DFT results

ordered Cd₀.₅Zn₀.₅Cl₂, sheet
functional: r2SCAN meta-GGA
ionisation energy: 8.3 eV

Sn₃MgO₄, sheet, under an in-plane biaxial strain of -0.75%
functional: DFT (PBEsol)
remark: doubtful
ionisation energy: 4.8 eV

BiTeI, sheet, +1.5% biaxial strain in its plane
functional: DFT-LDA
remark: doubtful
ionisation energy: 5.8 eV

Bi₅SbSe₉, sheet
functional: HSE06@PBE
ionisation energy: 6.0 eV

PtSe₂, sheet, under an in-plane biaxial strain of +4.8%
functional: r2SCAN meta-GGA
ionisation energy: 5.9 eV

CsF, sheet
functional: DFT-LDA
ionisation energy: 5.4 eV

GaSe, sheet
functional: r2SCAN meta-GGA
ionisation energy: 5.8 eV

BiSBr, sheet, +1.5% biaxial strain in its plane
functional: HSEsol
ionisation energy: 7.3 eV

WS₂, sheet
functional: PBE+D3(BJ)
ionisation energy: 5.7 eV

ordered MoSe₀.₅Te₁.₅, sheet
functional: HSE06@PBE
remark: doubtful
ionisation energy: 5.2 eV

O₃Br, sheet
functional: DFT (PBE)
ionisation energy: 8.1 eV

SnCdO₂, sheet
functional: HSE06@PBE
remark: doubtful
ionisation energy: 4.5 eV

SnSb₂Te₄, sheet
functional: DFT (PBE)
ionisation energy: 4.9 eV

Bi₂Sb₄Te₉, sheet, under an in-plane biaxial strain of -1%
functional: HSE06@PBE
ionisation energy: 5.3 eV

GeBi₂Se₂Te₂, sheet
functional: DFT (PBE)
remark: doubtful
ionisation energy: 5.9 eV

MoSeTe, sheet, under an in-plane biaxial strain of +1.5%
functional: DFT-LDA
remark: doubtful
ionisation energy: 5.8 eV

ScTeCl, sheet
functional: DFT (PBEsol)
ionisation energy: 7.0 eV

As₂S₃, sheet, uniaxial ΔL/L0 = -1% along the in-plane direction orthogonal to a shortest lattice vector
functional: PBE+D4
ionisation energy: 5.7 eV

PtSSe, sheet
functional: DFT (PBEsol)
remark: doubtful
ionisation energy: 6.3 eV

ZrS₂, sheet, uniaxial ΔL/L0 = +1.2% along the in-plane direction orthogonal to a shortest lattice vector
functional: HSE06@PBE
ionisation energy: 6.9 eV

HfNBr, sheet, +2% biaxial strain in its plane
functional: DFT (PBE)
ionisation energy: 6.2 eV

PbSnO2, sheet, +1.5% uniaxial strain along a shortest lattice vector
functional: HSE06 hybrid DFT
remark: doubtful
ionisation energy: 6.3 eV

Bi2Se2Te, sheet, +1.5% biaxial strain in its plane
functional: PBEsol+D3(BJ)
ionisation energy: 5.9 eV

ZnO, sheet
functional: rVV10
ionisation energy: 4.7 eV

TiS₃, sheet
functional: DFT (PBE)
ionisation energy: 5.5 eV

SnCdTe₂, sheet
functional: DFT (PBEsol)
remark: doubtful
ionisation energy: 5.0 eV

InB₂N₃, sheet
functional: LAK
ionisation energy: 5.4 eV

ordered PbS₀.₅Se₀.₅, sheet
functional: DFT-LDA
ionisation energy: 4.5 eV

In₅GaTe₄Se₂, sheet, under an in-plane biaxial strain of +2%
functional: DFT (PBEsol)
ionisation energy: 5.5 eV

BiSbSe₂Te, sheet
functional: revPBE
ionisation energy: 5.3 eV

GeSe, sheet
functional: HSE06@PBE
ionisation energy: 4.4 eV

PdSeO3, sheet
functional: DFT-LDA
ionisation energy: 5.6 eV